Simulation summary

Task: estimate the PET-MAD-S 1.6 (machine-learned potential) result for Au1 S2 V1 (space group R-3m).
Answer: Voigt–Reuss–Hill shear modulus 49.45 GPa, Young's modulus (Voigt–Reuss–Hill average) 126.5 GPa, C$_{11}$ 139.6 GPa, C$_{12}$ 44.10 GPa, C$_{13}$ 49.76 GPa and C$_{33}$ 372.7 GPa

Q: What does PET-OMAD-S (machine-learned potential) give for N5 Sc4 Zr1 (space group I4/m) (fixed Y$_{4}$ZrN$_{5}$ cell)?
A: The Voigt–Reuss–Hill shear modulus is 95.25 GPa, the Young's modulus (Voigt–Reuss–Hill average) is 220.3 GPa, the C$_{11}$ is 204.2 GPa, the C$_{12}$ is 38.80 GPa, the C$_{13}$ is 73.53 GPa and the C$_{33}$ is 182.0 GPa.

Task: estimate the DFT-PBEsol result for H8Zn3P2O12 (space group P21/c).
Answer: Voigt–Reuss–Hill shear modulus 35.50 GPa, Young's modulus (Voigt–Reuss–Hill average) 91.59 GPa, ν$_{H}$ 0.290, polycrystalline longitudinal sound velocity 5.824 km s⁻¹ and polycrystalline shear wave velocity 3.166 km s⁻¹

Task: estimate the PET-OMAD-S (machine-learned potential) result for Nb2 Ru3 Sn2 (space group R3m).
Answer: Voigt–Reuss–Hill shear modulus 78.09 GPa, Young's modulus (Voigt–Reuss–Hill average) 206.4 GPa, C$_{11}$ 305.3 GPa, C$_{12}$ 144.0 GPa, C$_{13}$ 134.7 GPa and C$_{33}$ 296.8 GPa

Q: What does EAM (force field) give for Co5 Ni3 Pt2 (space group Amm2)?
A: The Voigt–Reuss–Hill shear modulus is 62.03 GPa, the Young's modulus (Voigt–Reuss–Hill average) is 168.6 GPa, the ν$_{H}$ is 0.359, the polycrystalline longitudinal sound velocity is 4.770 km s⁻¹, the polycrystalline shear wave velocity is 2.235 km s⁻¹ and the elastic-constant Debye temperature T$_{D}$ is 331.8 K.

Q: What does MACE-MPA-0 (machine-learned potential) give for Sb2 Sc3 Te1 (space group C2/c)?
A: The Voigt–Reuss–Hill shear modulus is 40.01 GPa, the Young's modulus (Voigt–Reuss–Hill average) is 99.08 GPa, the frequency of the highest optical mode at Γ in the computed cell is 198.4 cm-1, the relative energy vs. Immm ordering is -0.155 meV per atom, the ν$_{H}$ is 0.238 and the polycrystalline longitudinal sound velocity is 4.620 km s⁻¹.

Q: What does SevenNet-0 (machine-learned potential) give for Cd3 Pb2 Se3 Te2 (space group R3m)?
A: The Voigt–Reuss–Hill shear modulus is 7.16 GPa, the Young's modulus (Voigt–Reuss–Hill average) is 20.04 GPa, the C$_{11}$ is 43.62 GPa, the C$_{12}$ is 26.05 GPa, the C$_{13}$ is 26.32 GPa and the C$_{33}$ is 53.68 GPa.

Q: What does SevenNet-0 (machine-learned potential) give for Cd3Zn3S2Se4 (space group P3m1)?
A: The Voigt–Reuss–Hill shear modulus is 15.81 GPa, the Young's modulus (Voigt–Reuss–Hill average) is 43.02 GPa, the C$_{11}$ is 71.04 GPa, the C$_{12}$ is 42.10 GPa, the C$_{13}$ is 36.47 GPa and the C$_{33}$ is 91.11 GPa.